Au_Al in ordered Sc0.125Al0.875N (Cm, no. 8) (atomically ordered alloy, substitution at the 2a Wyckoff site, 4 neighbouring N atoms, average site–N distance 1.91 Å, atoms exchanged with the pure elements) was studied in HSE06 (remark: not checked against measurements), where its defect formation energy at the valence band maximum (q = -2) equals 12.57 eV.
Within transition-state theory on rev-vdW-DF2//r²SCAN+rVV10, the reaction O-AlEt2* + H2O → O-AlEt(OH)* + C2H6 (co-reactant's ligand exchange; following O-H* + AlEt3 → O-AlEt2* + C2H6; the grafted Al is bonded to two O of the surface) on hydroxylated m-ZrO2(-111) with 4.5 bridging OH per nm² (1.33 nm² supercell) (remark: r2SCAN+rVV10 missed its lab check on barriers; a higher saddle may lie on the way; a lower path may exist; the barrier may be largely the molecule's release from another site) is found to have a log10 of the reaction rate per free site (s⁻¹) from the gas phase at 1 Torr and 400 °C of -0.5, a base-10 logarithm of the forward reaction rate constant (s⁻¹) from the adsorbed complex at 100 °C of -8.4, a base-10 logarithm of the forward reaction rate constant (s⁻¹) from the adsorbed complex at 200 °C of -4.0, a base-10 logarithm of the forward reaction rate constant (s⁻¹) from the adsorbed complex at 300 °C of -1.1 and a base-10 logarithm of the forward reaction rate constant (s⁻¹) from the adsorbed complex at 400 °C of 0.9.
The etch step (*Ge)2(*GeH)Ge• + SF4(g) → (*Ge)2(*GeH)GeF + SF3(g) (the dangling bond taking F from SF4) on Ge(100)-2×1 with the dangling bond of every dimer atom saturated by one H (1.28 nm² surface cell) was studied in rev-vdW-DF2//r²SCAN+rVV10 (remark: not checked against measurements), where its adsorption energy E_ads before reaction (negative = exothermic) equals -0.46 eV and its ΔE (separated reactants → adsorbed products) equals -1.31 eV.
gaseous Ge(dmae)2⁻ (doublet, rearranged, anion of: bis(2-dimethylaminoethoxo)germanium) was studied in ωB97X-D3(BJ) (remark: the ion is at best metastable), where its Hirshfeld charge of the germanium atom equals -0.12 e and its Hirshfeld spin population on the Ge atom equals 0.78.
Within rev-vdW-DF2, Si2Cl6 adsorbed on Si-terminated NiSi2(111) precovered with 7.8 Cl per nm² (1.15 nm² cell) is found to have a d(Cl–Si) in the adsorbate of 2.05 Å and a silicon–silicon bond length in the adsorbate of 2.37 Å.
Within rev-vdW-DF2, Ni(CH2CHCH2)(CH2CHCH) on Al-terminated Ni2Al3(10-11) (remark: this method missed its lab check) is found to have an energy of formation from Ni(s), CH4(g) and H2(g) of 3.71 eV.
Within LAK on r²SCAN geometries, an In atom (bonded to 6 O at 2.02 to 2.39 Å) in amorphous In-Ga-O with In:Ga = 1:2 (undefected host, quenched structure no. 5) (remark: such values missed their lab check, which had only other elements; a learned potential made the glass; the sign means little, as η is near 1) is found to have a QCC C_Q for In-115 of -312 MHz.
The In_Hf-H_i associate in monoclinic hafnium(IV) oxide (P21/c, no. 14) (minimum-energy configuration at every charge state) was studied in HSE06 (remark: the pair may not be bound; it may have changed its form; not checked against measurements), where its E_form(ε_biax = -2%) − E_form(ε_biax = 0), (001) plane, q = -2, E_F = E_V equals 314 meV.
Within HSE06 on r²SCAN geometries, an O atom (bonded to 2 In and 2 Zn; 3.19 Å from the defect) at interstitial H (charge +1; as a hydroxyl; nearest metals Zn at 2.5 Å, In at 2.5 Å, Ga at 2.7 Å, In at 2.7 Å and In at 2.9 Å) in a-InGaZnO (In:Ga:Zn = 2:1:1) (remark: such values missed their lab check; a learned potential made the glass; includes a lasting rearrangement of the glass) is found to have a ¹⁷O quadrupolar coupling constant C_Q of 2.48 MHz.
Within HSE06 on r²SCAN+rVV10 geometries, polar orthorhombic (Pca21) Hf0.5Zr0.5O2 with La on 6.25% of the cation sites and W on 3.12% of the cation sites (stress-free, one quasi-random Zr15Hf14La2WO64 cell, uniform polarization reversal with the polar and spacer layers swapping roles) (remark: not checked against measurements) is found to have a switching barrier E_b of 34.6 meV per formula unit.
Within ωB97M-V//ωB97X-D3(BJ), the gas-phase ion-pair formation e⁻ + Ru(CO)4(NCMe) → Ru(CO)3(NCMe)⁻ (rearranged) + CO⁺ + e⁻ (NCMe: acetonitrile) (remark: not checked against measurements) is found to have a thermodynamic threshold energy at 0 K of 14.35 eV.
the aqueous cleavage of the Si-H bond of SiH(GeH3)2-H (a cluster model of SiGe) by water (helped by NH3) (3 further explicit waters, etchant at 1 mol/L, associative path) was studied in ωB97M-V/C-PCM//B3LYP-D4 (remark: this method missed its lab check; rough, as its top isn't a saddle), where its Δ‡G at 25 °C (greatest increase from the reactants or any preceding local minimum) equals 110.0 kJ/mol and its log10 of the reaction rate per bond in 1/s from the Eyring equation at 25 °C with 1 M etchant equals -6.5.
SiCl2OH adsorbed on the Si-terminated Mo3Si(110) surface pre-covered by 11.8 O nm⁻² (surface cell area 1.35 nm²) was studied in rev-vdW-DF2 (remark: the surface itself rearranges; the layer rearranges into a lower form than its reference), where its shortest adsorbate-to-substrate Si–Mo bond distance equals 2.55 Å, its shortest bond between an Si atom of the adsorbate and an Si atom of the surface equals 2.81 Å, its shortest adsorbate-to-substrate Cl–Si bond distance equals 2.33 Å, its d(O–H) in the adsorbate equals 0.97 Å, its d(O–Si) in the adsorbate equals 1.64 Å and its longest Si-Cl bond length in the adsorbate equals 2.29 Å.
The B_Si-N_O associate in sinoite (disilicon dinitride oxide) (charge 0, spin 1, about C1 symmetry, nucleus: B with 4 N at 1.55 to 1.59 Å, part of the defect, 1.59 Å from the atom with the most spin) was studied in PBEsol on HSE06 geometries, where its isotropic ¹¹B hyperfine coupling constant equals -12.7 MHz, its A_dip(¹¹B) (A∥ = A_iso + 2A_dip) equals 1.96 MHz, its C_Q(¹¹B) equals 0.64 MHz and its net spin within the atom's Voronoi cell equals -0.017 electrons.
Within RPBE on r²SCAN geometries, Au interstitial migration in Ti2CN (I41/amd, no. 141) (alloy with ordered site occupancies) (remark: not checked against measurements) is found to have an activation energy for migration in the [100] direction of 2.30 eV, a migration barrier in all three dimensions of 2.38 eV, a solution energy at the highest saddle point, relative to bulk Au of 12.05 eV, a ΔE (true interstitial − most stable form, on a host atom's site) of 1.69 eV and an E_m for the direct interstitial mechanism, solute never residing on a host site of 0.69 eV.
Within r²SCAN-D4//ωB97X-D3(BJ), the gas-phase protolysis MoO2(acac)2 + HN(CH3)2 → MoO2(N(CH3)2)(acac) + Hacac (Hacac: acetylacetone (enol), acac: acetylacetonate) (remark: the same calculation in ωB97M-V missed its lab check on transition metals' reaction enthalpies) is found to have a Δ_rH(298 K) of 41.0 kJ/mol.
Within r²SCAN+rVV10, the reaction NH3 → NH2* + H* (dissociative adsorption) on adsorbate-free α-quartz SiO2(0001) slab capped by siloxane linkages (1.44 nm² supercell) (remark: another bond may react more easily; may be largely strain) is found to have a change in the supercell dipole normal to the surface (positive outward), products adsorbed vs. before the step of 0.32 e Å.
Within r2SCAN, the Na_Mg-Ti_Mg associate in rock-salt magnesium monoxide (minimum-energy configuration at every charge state) (remark: the supercell may bias an open shell's anisotropy; not checked against measurements) is found to have a lowest diagonal component of the elastic dipole tensor in its principal axes, for charge state -1 and a Fermi level at the valence band edge (positive if it swells the crystal) of 8.2 eV, a P_2 (principal elastic dipole components ordered P_1 ≤ P_2 ≤ P_3, positive = expansive), q = -1, E_F = E_VBM of 8.6 eV and an elastic dipole tensor, max. principal value (q = -1, E_F at VBM, > 0 for expansion) of 10.9 eV.
Hf on Al's site next to interstitial H in wurtzite AlN (P63mc) (charge +1, spin 1/2, about Cs symmetry, nucleus: Al with 4 N at 1.88 to 1.90 Å, 3.63 Å from the atom with the most spin) was studied in r²SCAN on HSE06 geometries (remark: this charge is never the stable one), where its net spin within the atom's Voronoi cell equals 0.004 electrons.
interstitial Si near the interface of Si4O5N2 on Si(001) (depth 1.6 Å in Si (interface 1), bonded to 5 Si in charge state +2 and to 4 Si in charge state -1) was studied in TASK (remark: one site in one model; one charge is only metastable; the defect moves or rebonds away from this site; its depth differs with its charge; the same calculation in HSE06 missed its lab check), where its +2/+1 CTL with respect to the VBM of Si equals -0.20 eV.
The F_O-Zn_Al associate in alpha-aluminum(III) oxide (R-3c, no. 167) (charge +1, spin 1/2, about C1 symmetry, nucleus: O with 3 Al at 1.88 to 1.89 Å and 1 Zn at 2.17 Å, 2.57 Å from the atom with the most spin) was studied in HSE06, where its p-projected spin magnetization within the atom's PAW sphere equals 0.046 electrons.
C_Mg in ordered Mg0.25Zn0.75Se (P-43m, no. 215) (alloy with ordered site occupancies) was studied in r²SCAN with HSE06 band edges (remark: a charge may not be stable), where its lowest stable charge state equals -2 e.
A surface Zn atom (bonded to 3 O, and to F of the adsorbate; 0.1 Å above the adsorbate-free surface's top heavy atom; one of 2 alike) beside the adsorbed product of the step WF6 → WF5* + F* on pristine wurtzite ZnO(10-10) (adsorption density 0.75 nm⁻²) was studied in PBEsol ΔSCF on r²SCAN+rVV10 geometries (remark: its lab check passed, but had no case like this; its calibration, in a metal, may not carry over; the product may have lower forms), where its Zn 2p3/2 binding energy (referenced to the vacuum level of the adsorbate-free surface, calibrated to one measured line) equals 1026.74 eV.
The reaction Zn-O + CH3OH → Zn-OCH3 + H-O of one molecule with one Zn-O bond in amorphous InGaZnO4 (at one 1.95 Å bond picked as typical, with the attacked Zn bonded to 4 O, and the leaving O to 2 Zn and 2 In at angles of 93°, 93° and 127° to the bond) was studied in r²SCAN on r²SCAN+rVV10 geometries (remark: the same calculation in r2SCAN+rVV10 missed its lab check on reaction energies; a learned potential made the glass; other bonds change too; the search is unsure in glasses with a metal; the molecule falls apart with no barrier; the attacked bond doesn't fully break; includes a lasting rearrangement of the glass), where its energy of the product minus that of the free molecule plus the empty glass equals 2.96 eV.
An ordered monolayer of the thiol C2H6S (R-SH → RS* + ½ H2, R = ethyl) on clean iridium (111) surface was studied in optB88-vdW on rev-vdW-DF2 geometries (remark: not checked against measurements; a thicker slab probably binds a little more strongly; a small difference, which magnifies errors), where its ΔE per added molecule (3.93 → 4.49 molecules/nm², ΔE < 0 favorable) equals -1.5 eV and its ΔE per added molecule (4.49 → 5.24 molecules/nm², ΔE < 0 favorable) equals -1.3 eV.
EtCp adsorbed on Ni/Si-terminated NiSi(111) precovered with 1.3 (EtCp) per nm² (surface cell area 1.54 nm²) was studied in optB88-vdW//rev-vdW-DF2 (remark: the same calculation in rev-vdW-DF2 missed its lab check on clean surfaces), where its formation energy with CH4(g) and H2(g) as reference states equals 5.21 eV.
Within ωB97M-V//ωB97X-D3(BJ), the reactant complex of the gas-phase ligand exchange ScH2Cl + BH3 → ScH3 + BH2Cl (singlet) (remark: not checked against measurements) is found to have an enthalpy relative to the separated reactants at 298 K of -241.1 kJ/mol.
Within r²SCAN molecular dynamics, the recoil ejection of H from the surface of GaN(10-10) with F on all top-layer Ga sites and H on all top-layer N sites, one atom per site (hydrogen at a depth of 0.65 Å from the slab's highest atom, attached through 1 H–N bond, recoiling perpendicularly outward, 0 K, 0.99 nm² cell) (remark: not checked against measurements) is found to have a minimum recoil energy for ejection of 5.33 eV and a threshold recoil energy / frozen-atom removal energy of 1.04.
Within r2SCAN, a C dangling bond (backed by three C) with added H near the interface of SiO2 on diamond(111) (0.9 Å into the diamond from interface 1) (remark: one site in one model; this method missed its lab check) is found to have a C-H bond length, charge state 0 of 1.085 Å, a C-H stretch harmonic vibrational frequency in the 0 charge state of 3145 cm⁻¹, a C-H stretch wavenumber with anharmonic correction, charge 0 of 3031 cm⁻¹, a harmonic ω(C-D) at charge state 0 of 2309 cm⁻¹ and a ν_anh(C-D), charge 0 of 2247 cm⁻¹.
Within ωB97X-D3(BJ), the product complex of the gas-phase ligand exchange Ir(acac)(cod) + AlCl3 → Ir(cod)Cl + Al(acac)Cl2 (singlet; acac: acetylacetonate, cod: 1,5-cyclooctadiene) is found to have an entropy minus the summed entropies of the isolated reactants, all at 1 bar and 298 K of -184.6 J/(mol K), a r(Ir–Al) for the extra bond linking the two reactants of 2.66 Å, a Mayer bond index of the additional Ir–Al bond joining the two reactants of 0.29, a r(Ir–Cl) for the extra bond linking the two reactants of 2.37 Å, a Mayer bond index of the additional Ir–Cl bond joining the two reactants of 0.54 and an overall charge on the first reactant's atoms by Hirshfeld (stockholder) partitioning of 0.18 e.
the gas-phase reaction Ru(acac)2(CO) + cyclo[NHSiH2NHSiH2] → RuH(cyclo[NSiH2NHSiH2])(acac)2(CO) (second reactant: a molecular model of a silazane ring of two Si; surface modeled: silicon nitride; acac: acetylacetonate) was studied in transition-state theory with Eckart tunneling on PW6B95-D3(BJ)//ωB97X-D3(BJ) (remark: not checked against measurements; the pair has a much lower bound form, so the molecule may stay on the site instead; a structure keeps a stray imaginary mode), where its log10 of the high-pressure-limit rate constant (cm³ molecule⁻¹ s⁻¹) at 100 °C equals -42.4, its log10 of the high-pressure-limit rate constant (cm³ molecule⁻¹ s⁻¹) at 200 °C equals -36.7, its log10 of the high-pressure-limit rate constant (cm³ molecule⁻¹ s⁻¹) at 300 °C equals -33.0 and its log10 of the high-pressure-limit rate constant (cm³ molecule⁻¹ s⁻¹) at 400 °C equals -30.4.
Within r²SCAN + one-dimensional multiphonon theory with HSE06 coupling, the H_i-O_i associate in zinc-blende Si0.5Ge0.5 (ordered alloy, total magnetic moment 1 μB for q = 0 and 0 μB for q = -1) (remark: one charge is never the lowest (negative U); from an extrapolated curve; near or past the s-wave limit, so it only shows fast capture; such values missed their lab check badly, and real capture can be far faster) is found to have a σ_p (direct multiphonon, 300 K, q = -1) of 3.4e-13 cm².